Computed values

SrSiTaVO8 (P3); HSE; CBM effective mass 3.90 m₀
Cd3Be2SSe4 (I-4m2, #119), (001) plane strained biaxially by +3%, remaining dimensions unchanged; GGA-PBEsol; CBM effective mass 0.11 m₀
SiI3At (Pmn21), at 2 GPa; r²SCAN+D3(BJ); CBM effective mass 0.64 m₀
Mo2SSe2Te (P3m1, #156); rev-vdW-DF2; CBM effective mass 0.68 m₀
chalcopyrite MgGeAs2, (100) plane strained biaxially by +2.4%, remaining dimensions unchanged; r²SCAN; CBM effective mass 0.09 m₀
Nb2La2PbO9 (I4/mmm, #139); r²SCAN; CBM effective mass 0.47 m₀
CuC2N3 (Cmcm, #63); HSE06+D3(BJ); CBM effective mass 0.38 m₀
ScCd2CuTe4 (Ama2, #40); GGA-PBEsol; CBM effective mass 0.85 m₀